Simulation summary

r2SCAN meta-GGA predicts that V3GaC2 (vanadium gallium carbide) (P63/mmc) has a bulk modulus of 215 GPa.
r²SCAN+rVV10 shifted to the HSE06 gap predicts that InBr (indium bromide) (I41/amd) has a refractive index at 589 nm (across c) of 3.28 and a refractive index at 589 nm (along c) of 3.11.
r2SCAN meta-GGA predicts that ZrTi2Ni2Pd2As4 (Pm) has an electrons per atom (filled shells, Zr 4d) of 3.1, a band centre from the Fermi level (filled shells, Zr 4d) of -3.04 eV, an electrons per atom (filled shells, Ti 3d) of 2.9, a band centre from the Fermi level (filled shells, Ti 3d) of -2.23 eV, an electrons per atom (filled shells, Ni 3d) of 8.9 and a band centre from the Fermi level (filled shells, Ni 3d) of -2.23 eV.
r2SCAN meta-GGA predicts that ZrPtAl5 (P4/mmm) has a mean interband ε2 from 800 to 2500 nm of 26.